Relaxed structures from a DFT study of interstitial N at the threading mixed (a+c) dislocation in AlN (P63mc)

They can include metastable forms and reference structures, such as a clean host or a free molecule. Learned potentials proposed many of the starting structures, and made any amorphous part.

The defect in the dipole's cell (Al336N337, charge +2, net moment 1 μB), relaxed in r2SCAN:
673
Lattice="18.421 -18.8895 1.8583 18.7425 18.8895 -2.6399 0 0 9.9566" pbc="T T T"
N 22.891 11.66 -1.54
Al 27.476 7.244 -1.414
N 16.706 11.747 -1.446
N 19.83 11.701 -1.408
Al 25.931 9.861 -1.272
N 21.565 14.379 -1.26
Al 13.495 9.924 -1.159
N 18.487 14.424 -1.201
N 15.362 14.5 -1.222
Al 24.428 7.213 -1.082
Al 26.061 4.584 -1.046
Al 15.109 7.196 -1
Al 22.873 9.875 -0.996
Al 24.461 12.525 -1.015
Al 18.259 7.21 -0.882
Al 21.364 7.202 -0.909
Al 16.658 9.912 -0.927
Al 19.788 9.893 -0.881
Al 15.163 12.641 -0.865
N 20.403 17.102 -0.937
N 17.327 17.159 -0.885
Al 27.903 2.037 -0.751
Al 16.833 4.512 -0.801
Al 19.956 4.517 -0.771
Al 23.032 4.521 -0.844
Al 18.314 12.598 -0.761
Al 21.412 12.572 -0.806
Al 24.849 1.854 -0.676
Al 34.533 1.025 -0.573
Al 31.43 1.254 -0.594
Al 18.68 1.818 -0.584
Al 21.767 1.82 -0.609
Al 29.588 -0.47 -0.478
Al 17.015 15.344 -0.505
Al 20.097 15.29 -0.538
Al 26.651 -0.793 -0.394
N 31.86 4.677 -0.313
Al 18.937 18.022 -0.219
N 30.634 -4.05 -0.091
Al 9.446 0.452 -0.067
Al 33.41 3.722 -0.071
Al 28.623 -3.381 0.033
N 7.097 4.415 -0.011
Al 6.562 0.781 0.067
Al 3.512 0.874 0.086
Al 13.175 -3.683 0.229
N 28.954 4.666 0.317
N 8.832 7.097 0.294
Al 5.434 3.539 0.398
N 10.401 9.907 0.43
N 10.373 4.271 0.474
N 27.423 7.262 0.465
Al 30.376 -6.178 0.557
N 8.715 -4.665 0.63
Al 8.623 3.429 0.605
N 11.963 7.117 0.647
N 25.888 9.889 0.612
Al 11.761 -6.37 0.703
Al 30.526 3.941 0.719
Al 7.19 6.202 0.698
N 7.167 -7.272 0.79
N 26.045 4.563 0.834
N 24.406 7.215 0.804
N 13.519 9.943 0.757
Al 29 6.426 0.879
N 15.125 7.193 0.912
N 22.844 9.893 0.895
N 24.406 12.566 0.872
Al 10.249 -9.016 0.971
Al 10.27 -3.872 0.993
N 13.678 4.411 0.96
N 23.042 4.508 1.048
Al 10.358 6.115 1.036
N 18.266 7.21 1.022
N 21.361 7.202 0.986
Al 27.462 9.019 1.036
N 16.662 9.927 0.981
N 19.775 9.908 1.018
N 15.166 12.669 1.033
N 32.693 -1.551 1.063
N 27.96 1.96 1.13
N 16.854 4.495 1.107
N 19.973 4.506 1.129
N 18.287 12.623 1.142
N 21.37 12.601 1.09
Al 8.741 -6.412 1.2
N 5.822 -4.573 1.173
N 24.883 1.822 1.223
Al 11.931 8.959 1.186
Al 32.347 -3.357 1.256
N 34.532 1.045 1.328
N 31.472 1.348 1.297
N 12.504 1.611 1.327
N 15.608 1.762 1.309
N 18.704 1.8 1.318
N 21.795 1.801 1.292
Al 25.972 6.353 1.306
N 29.574 -0.525 1.388
Al 27.607 3.751 1.39
Al 13.556 6.25 1.415
Al 24.404 8.989 1.371
Al 13.548 11.751 1.358
N 20.024 15.324 1.36
N 16.92 15.359 1.389
N 7.798 -1.967 1.504
N 20.522 -0.908 1.521
N 23.606 -0.9 1.503
N 26.675 -0.84 1.496
Al 12.163 3.434 1.539
Al 22.924 6.306 1.544
Al 15.081 9.009 1.465
Al 22.912 11.654 1.55
N 4.734 -1.833 1.621
N 11.322 -1.331 1.632
N 14.353 -0.996 1.63
N 17.438 -0.919 1.561
Al 24.609 3.634 1.639
Al 16.715 6.308 1.598
Al 19.838 6.308 1.636
Al 18.226 9.006 1.593
Al 21.333 8.988 1.56
Al 16.711 11.713 1.634
N 22.326 -14.385 1.722
N 19.211 -14.333 1.744
Al 7.386 -3.747 1.732
N 19.236 -3.614 1.743
N 22.334 -3.616 1.715
Al 34.319 -0.766 1.719
Al 15.322 3.578 1.714
Al 21.546 3.61 1.749
Al 19.838 11.683 1.672
N 18.867 18.055 1.677
N 25.466 -3.59 1.764
Al 31.319 -0.491 1.849
N 9.417 0.485 1.795
Al 18.45 3.611 1.772
N 33.383 3.787 1.797
Al 15.289 14.447 1.774
Al 21.556 14.356 1.824
N 16.151 -14.268 1.903
N 20.929 -11.684 1.875
N 24.077 -11.736 1.928
N 22.543 -9.019 1.925
N 20.931 -6.316 1.863
N 24.056 -6.321 1.891
N 16.169 -3.635 1.856
N 28.699 -3.498 1.948
Al 23.375 0.921 1.929
Al 26.489 1.006 1.876
Al 18.471 14.387 1.873
Al 18.866 -17.965 1.989
N 17.83 -11.643 1.976
N 19.423 -8.991 1.953
N 25.686 -9.029 2.04
N 17.835 -6.309 1.953
Al 4.405 -3.641 1.997
N 6.568 0.821 1.956
Al 14.13 0.831 2.006
N 3.523 0.9 1.984
Al 17.198 0.896 1.985
Al 20.282 0.906 1.967
Al 29.627 1.474 1.961
N 16.334 -8.981 2.126
N 27.204 -6.273 2.051
N 13.148 -3.759 2.095
Al 33.062 2.009 2.079
Al 20.384 17.077 2.138
Al 20.738 -15.289 2.233
N 14.76 -11.609 2.244
N 14.772 -6.342 2.177
Al 19.012 -1.803 2.198
Al 22.093 -1.798 2.168
Al 25.184 -1.755 2.174
Al 28.299 -1.613 2.177
Al 11.177 0.52 2.178
Al 17.313 17.128 2.186
Al 17.671 -15.24 2.322
Al 15.945 -1.825 2.276
Al 9.493 -1.494 2.339
Al 6.355 -1.015 2.291
N 5.455 3.574 2.305
Al 22.47 -12.615 2.428
N 13.26 -8.972 2.442
Al 17.731 -4.507 2.444
Al 20.799 -4.507 2.362
Al 23.909 -4.499 2.371
Al 12.901 -1.969 2.392
Al 3.262 -0.919 2.362
Al 19.371 -12.573 2.459
Al 20.974 -9.901 2.508
Al 24.092 -9.934 2.546
Al 19.394 -7.199 2.516
Al 22.491 -7.213 2.479
N 30.402 -6.116 2.475
Al 27.079 -4.427 2.468
N 8.644 3.441 2.499
N 30.397 3.685 2.481
Al 16.314 -12.527 2.647
Al 17.893 -9.875 2.617
Al 25.621 -7.204 2.573
N 11.709 -6.34 2.581
Al 14.713 -4.552 2.646
N 7.216 6.22 2.607
N 11.717 -11.594 2.66
Al 27.229 -9.961 2.731
Al 16.336 -7.202 2.685
Al 8.202 1.594 2.657
Al 5.123 1.745 2.672
Al 2.048 1.81 2.689
Al 28.756 -7.151 2.814
N 10.14 -3.654 2.764
Al 31.95 4.602 2.806
N 28.95 6.367 2.758
Al 14.832 -9.85 2.875
N 10.198 -8.992 2.852
N 27.417 8.986 2.919
Al 13.289 -12.471 3.032
Al 13.289 -7.205 3.004
N 10.413 6.122 2.959
N 8.683 -6.357 3.078
Al 11.7 -4.55 3.096
N 32.148 -3.466 3.117
Al 7.1 4.37 3.053
N 11.965 8.955 3.106
Al 30.416 -4.324 3.164
N 25.924 6.314 3.192
Al 11.781 -9.846 3.259
N 27.517 3.667 3.257
N 13.582 6.242 3.325
N 24.366 8.97 3.26
N 13.563 11.756 3.266
Al 10.258 -7.243 3.445
N 12.139 3.45 3.429
Al 29.07 4.631 3.432
N 22.885 6.282 3.438
Al 8.794 7.068 3.355
N 15.096 9.012 3.376
N 22.892 11.659 3.439
N 24.548 3.592 3.53
N 16.71 6.3 3.504
N 19.813 6.295 3.536
N 18.218 9.014 3.496
N 21.31 8.984 3.456
Al 10.341 9.854 3.501
N 16.707 11.747 3.543
N 7.28 -3.66 3.597
N 34.239 -0.767 3.602
N 15.299 3.561 3.621
N 21.501 3.58 3.648
Al 10.409 4.284 3.556
Al 27.475 7.245 3.564
N 19.832 11.698 3.571
Al 8.835 -4.621 3.749
N 31.3 -0.556 3.721
N 18.417 3.588 3.676
Al 11.941 7.106 3.707
Al 25.931 9.862 3.707
N 21.57 14.378 3.717
N 15.353 14.507 3.71
N 23.329 0.882 3.831
N 26.438 0.959 3.78
N 29.563 1.334 3.849
Al 13.501 9.902 3.83
N 18.502 14.414 3.775
N 18.871 -17.943 3.889
Al 7.216 -7.252 3.888
N 4.326 -3.594 3.887
N 14.102 0.798 3.901
N 17.162 0.864 3.884
N 20.24 0.873 3.867
Al 26.059 4.585 3.932
Al 24.427 7.213 3.896
N 33.035 2.046 3.959
Al 13.653 4.445 4.021
Al 15.112 7.189 3.98
Al 16.658 9.908 4.05
Al 22.873 9.875 3.982
Al 24.461 12.526 3.963
N 20.405 17.101 4.039
N 20.75 -15.265 4.135
N 18.97 -1.836 4.097
N 22.053 -1.832 4.068
N 25.146 -1.796 4.075
N 28.234 -1.67 4.068
Al 32.649 -1.654 4.085
N 11.155 0.553 4.053
Al 23.03 4.522 4.134
Al 18.259 7.209 4.097
Al 21.364 7.202 4.069
Al 19.789 9.892 4.097
Al 15.149 12.64 4.09
N 17.33 17.158 4.091
N 17.669 -15.217 4.216
N 15.903 -1.865 4.172
N 9.432 -1.382 4.24
N 6.289 -0.959 4.193
Al 27.9 2.037 4.225
Al 16.834 4.51 4.178
Al 19.955 4.517 4.207
Al 18.316 12.593 4.218
Al 21.414 12.571 4.172
N 22.48 -12.594 4.33
Al 5.838 -4.595 4.271
N 17.686 -4.537 4.337
N 20.764 -4.531 4.261
N 23.872 -4.526 4.274
N 12.88 -2.024 4.27
N 3.194 -0.874 4.261
Al 24.842 1.858 4.3
N 19.367 -12.557 4.355
N 20.967 -9.895 4.407
N 19.368 -7.21 4.411
N 22.48 -7.223 4.382
N 27.011 -4.465 4.369
Al 34.512 1.002 4.393
Al 31.427 1.232 4.383
Al 12.505 1.673 4.398
Al 15.59 1.789 4.384
Al 18.678 1.818 4.394
Al 21.764 1.821 4.369
Al 20.106 15.289 4.437
N 16.293 -12.51 4.533
N 17.869 -9.871 4.508
N 24.102 -9.929 4.453
N 25.628 -7.217 4.485
N 14.65 -4.589 4.53
Al 29.566 -0.48 4.506
N 8.147 1.662 4.548
Al 17.05 15.341 4.451
Al 17.401 -17.02 4.62
N 27.252 -9.976 4.647
N 16.292 -7.218 4.574
Al 7.746 -2.041 4.604
Al 17.416 -0.896 4.639
Al 20.491 -0.888 4.599
Al 23.564 -0.872 4.582
Al 26.62 -0.778 4.575
N 1.994 1.848 4.586
N 5.076 1.793 4.57
N 28.767 -7.207 4.716
Al 4.707 -1.864 4.7
Al 11.293 -1.212 4.728
Al 14.338 -0.955 4.707
N 31.869 4.683 4.668
Al 19.25 -14.363 4.828
Al 22.348 -14.414 4.797
N 14.79 -9.864 4.76
Al 19.213 -3.597 4.822
Al 22.288 -3.598 4.789
Al 25.374 -3.563 4.825
Al 18.943 18.023 4.758
N 13.237 -12.51 4.91
N 13.231 -7.235 4.887
Al 20.914 -6.305 4.941
Al 16.164 -3.609 4.942
Al 28.41 -3.387 4.946
Al 9.445 0.452 4.912
Al 33.411 3.715 4.906
Al 16.212 -14.3 4.996
Al 24.067 -11.753 4.997
Al 20.942 -11.697 4.954
Al 19.431 -8.989 5.035
Al 22.529 -9.02 4.999
Al 17.836 -6.296 5.037
Al 24.017 -6.309 4.965
N 11.614 -4.632 4.964
Al 6.561 0.781 5.045
N 7.096 4.413 4.968
Al 17.865 -11.654 5.063
N 11.733 -9.876 5.14
Al 25.654 -9.04 5.105
Al 27.142 -6.261 5.112
N 30.148 -4.42 5.074
Al 3.508 0.873 5.064
Al 16.36 -8.977 5.215
Al 13.174 -3.683 5.207
Al 14.813 -11.628 5.337
N 10.198 -7.277 5.324
Al 14.792 -6.32 5.272
N 28.952 4.672 5.293
N 8.828 7.093 5.274
Al 30.309 -6.358 5.411
Al 5.433 3.539 5.377
N 27.422 7.264 5.444
N 10.377 9.892 5.42
Al 13.303 -8.981 5.537
N 10.373 4.27 5.452
N 8.715 -4.664 5.608
Al 8.622 3.429 5.583
N 11.962 7.116 5.625
N 25.887 9.889 5.591
Al 11.761 -6.37 5.681
Al 30.527 3.95 5.684
Al 7.187 6.2 5.678
N 13.51 9.958 5.746
Al 11.778 -11.618 5.759
N 7.167 -7.272 5.768
N 26.044 4.564 5.812
N 24.405 7.216 5.783
N 24.405 12.567 5.85
Al 10.249 -9.015 5.949
N 13.678 4.412 5.939
Al 29 6.429 5.858
N 15.122 7.197 5.892
N 22.843 9.893 5.874
Al 10.27 -3.871 5.971
N 32.684 -1.56 6.018
N 23.04 4.51 6.026
Al 10.357 6.114 6.015
N 18.265 7.211 6
N 21.359 7.204 5.965
Al 27.462 9.02 6.015
N 16.657 9.928 5.956
N 19.773 9.908 5.997
N 15.136 12.699 6.004
N 27.96 1.964 6.108
N 16.853 4.496 6.086
N 19.972 4.507 6.107
N 18.278 12.627 6.122
N 21.367 12.602 6.068
Al 8.741 -6.411 6.178
N 5.824 -4.573 6.151
N 24.875 1.83 6.201
Al 11.925 8.959 6.163
N 34.531 1.05 6.295
N 31.474 1.337 6.275
N 12.504 1.611 6.306
N 15.608 1.763 6.288
N 18.702 1.801 6.296
N 21.791 1.803 6.271
Al 25.972 6.354 6.284
Al 24.403 8.99 6.35
Al 13.481 11.788 6.328
N 20.032 15.327 6.336
Al 32.566 -3.306 6.378
N 29.563 -0.541 6.372
Al 27.607 3.756 6.367
Al 13.554 6.251 6.394
Al 15.073 9.016 6.444
N 16.94 15.369 6.352
N 17.342 -16.99 6.513
N 7.798 -1.966 6.482
N 17.435 -0.919 6.539
N 20.515 -0.907 6.5
N 23.589 -0.894 6.48
N 26.638 -0.812 6.467
Al 12.162 3.435 6.517
Al 22.922 6.308 6.522
Al 21.331 8.989 6.539
Al 22.911 11.654 6.528
N 4.735 -1.833 6.599
N 11.321 -1.331 6.61
N 14.352 -0.996 6.608
Al 24.606 3.639 6.618
Al 16.713 6.31 6.577
Al 19.837 6.309 6.615
Al 18.223 9.007 6.571
Al 16.697 11.708 6.602
N 22.325 -14.386 6.7
N 19.208 -14.336 6.723
Al 7.387 -3.747 6.71
N 19.228 -3.614 6.721
N 22.311 -3.615 6.693
N 25.393 -3.584 6.735
Al 34.33 -0.751 6.676
Al 15.321 3.579 6.693
Al 21.545 3.612 6.728
Al 19.834 11.683 6.651
N 18.883 18.059 6.654
N 20.926 -6.317 6.842
N 16.166 -3.635 6.834
N 28.374 -3.403 6.824
Al 31.311 -0.491 6.822
N 9.417 0.486 6.773
Al 18.449 3.611 6.751
N 33.383 3.784 6.775
Al 21.561 14.356 6.804
N 16.149 -14.27 6.881
N 20.928 -11.686 6.853
N 24.076 -11.737 6.907
N 19.422 -8.992 6.932
N 22.54 -9.021 6.903
N 17.833 -6.309 6.931
N 24.044 -6.32 6.872
N 6.568 0.822 6.934
Al 20.279 0.907 6.945
Al 23.37 0.925 6.908
Al 26.48 1.022 6.857
Al 29.637 1.504 6.944
Al 15.421 14.4 6.864
Al 18.49 14.389 6.856
Al 18.858 -17.969 6.966
N 17.83 -11.645 6.954
N 25.682 -9.031 7.017
N 27.184 -6.25 7.03
Al 29.885 -4.418 7.021
Al 4.408 -3.641 6.974
Al 14.129 0.832 6.985
N 3.523 0.9 6.962
Al 17.196 0.896 6.963
N 16.334 -8.981 7.104
N 13.147 -3.759 7.073
Al 22.083 -1.796 7.148
Al 25.162 -1.747 7.149
Al 33.064 2.006 7.056
Al 20.394 17.078 7.12
Al 20.736 -15.29 7.211
N 14.762 -11.607 7.222
N 14.771 -6.342 7.156
Al 19.008 -1.802 7.177
Al 28.238 -1.565 7.159
Al 11.176 0.52 7.156
Al 17.337 17.141 7.173
Al 17.667 -15.245 7.299
N 30.299 -6.231 7.314
Al 20.788 -4.508 7.342
Al 15.943 -1.825 7.255
Al 9.493 -1.494 7.317
Al 6.356 -1.014 7.269
Al 3.264 -0.919 7.339
N 5.457 3.577 7.284
Al 19.37 -12.575 7.437
Al 22.469 -12.616 7.407
N 13.26 -8.972 7.42
Al 17.727 -4.507 7.423
Al 23.873 -4.498 7.354
Al 12.9 -1.969 7.37
N 30.395 3.673 7.445
Al 20.972 -9.902 7.486
Al 24.089 -9.935 7.524
Al 19.392 -7.2 7.494
Al 22.485 -7.216 7.458
Al 25.611 -7.206 7.548
Al 26.949 -4.413 7.482
N 8.644 3.444 7.477
Al 16.314 -12.529 7.625
N 11.718 -11.593 7.639
Al 17.892 -9.876 7.595
N 11.708 -6.34 7.559
Al 14.712 -4.552 7.625
Al 8.202 1.595 7.636
N 7.221 6.228 7.587
Al 27.219 -9.97 7.718
Al 16.335 -7.202 7.664
N 10.14 -3.654 7.742
Al 5.124 1.747 7.65
Al 2.049 1.81 7.666
N 28.952 6.363 7.737
N 10.197 -8.992 7.83
Al 28.734 -7.17 7.808
Al 31.948 4.596 7.78
Al 14.832 -9.85 7.853
N 10.415 6.127 7.937
N 27.417 8.985 7.898
Al 13.291 -12.468 8.011
Al 13.289 -7.205 7.982
Al 7.102 4.375 8.032
N 8.682 -6.357 8.057
Al 11.699 -4.551 8.075
N 11.971 8.964 8.079
Al 11.781 -9.845 8.237
N 27.519 3.666 8.234
N 25.924 6.313 8.17
N 24.366 8.97 8.238
N 32.321 -3.358 8.274
N 13.582 6.245 8.304
Al 8.802 7.08 8.336
N 13.544 11.81 8.26
Al 10.258 -7.243 8.424
N 12.139 3.452 8.407
Al 29.074 4.626 8.412
N 22.885 6.282 8.417
N 15.093 9.025 8.353
N 21.309 8.985 8.434
N 31.013 -3.834 8.543
N 24.551 3.591 8.51
Al 10.41 4.288 8.535
N 16.709 6.303 8.482
N 19.813 6.296 8.514
N 18.217 9.015 8.474
Al 10.373 9.894 8.481
N 7.281 -3.659 8.575
N 34.287 -0.728 8.566
N 15.299 3.563 8.599
N 21.502 3.579 8.626
Al 8.835 -4.622 8.727
N 31.322 -0.538 8.69
N 18.417 3.588 8.654
Al 11.942 7.114 8.686
N 20.242 0.873 8.846
N 23.334 0.881 8.81
N 26.448 0.953 8.762
N 29.571 1.345 8.828
N 18.871 -17.943 8.867
Al 7.216 -7.252 8.867
N 4.328 -3.593 8.865
N 14.102 0.799 8.879
N 17.163 0.864 8.862
N 33.046 2.051 8.94
N 22.064 -1.831 9.049
N 11.156 0.553 9.031
Al 13.653 4.448 8.999
N 20.751 -15.264 9.113
N 18.975 -1.836 9.076
N 25.168 -1.795 9.054
N 28.277 -1.676 9.057
N 17.67 -15.216 9.193
N 20.776 -4.529 9.242
N 12.881 -2.024 9.248
N 15.905 -1.864 9.15
Al 32.728 -1.506 9.159
N 9.433 -1.382 9.219
N 6.292 -0.958 9.171
N 3.2 -0.873 9.239
N 19.368 -12.556 9.333
N 22.483 -12.591 9.309
Al 5.839 -4.595 9.25
N 17.691 -4.536 9.316
N 23.912 -4.517 9.263
N 20.971 -9.893 9.386
N 24.111 -9.921 9.432
N 19.372 -7.208 9.39
N 22.491 -7.217 9.362
N 27.126 -4.427 9.399
Al 12.505 1.673 9.376
Al 15.591 1.79 9.362
N 16.293 -12.51 9.511
N 17.871 -9.871 9.487
N 25.658 -7.2 9.462
N 14.652 -4.588 9.509
N 8.149 1.663 9.526
N 5.079 1.794 9.548
Al 17.401 -17.018 9.594
N 27.268 -9.95 9.634
N 16.293 -7.218 9.553
Al 7.747 -2.042 9.583
Al 17.419 -0.896 9.617
Al 20.497 -0.889 9.578
Al 23.578 -0.874 9.561
N 2 1.85 9.564
N 14.79 -9.865 9.739
N 28.849 -7.107 9.737
Al 4.711 -1.864 9.679
Al 11.294 -1.212 9.707
Al 14.339 -0.955 9.685
Al 19.251 -14.362 9.806
Al 22.349 -14.412 9.775
Al 19.219 -3.596 9.801
Al 22.307 -3.596 9.77
Al 25.427 -3.549 9.825
N 13.236 -12.514 9.889
Al 20.943 -11.695 9.932
N 13.232 -7.236 9.866
Al 20.92 -6.304 9.92
Al 24.034 -6.305 9.944
N 11.614 -4.632 9.943
Al 16.167 -3.609 9.92
Al 16.212 -14.301 9.973
Al 17.865 -11.654 10.041
Al 24.07 -11.747 9.976
Al 19.432 -8.988 10.014
Al 22.534 -9.016 9.979
Al 17.839 -6.296 10.015
N 11.733 -9.877 10.118
Al 25.663 -9.028 10.088
Al 27.177 -6.241 10.107
Al 16.361 -8.978 10.193
Al 14.813 -11.63 10.316
N 10.199 -7.277 10.302
Al 14.793 -6.32 10.25
Al 13.304 -8.981 10.515
Al 11.778 -11.619 10.738
N 17.355 -16.981 11.491
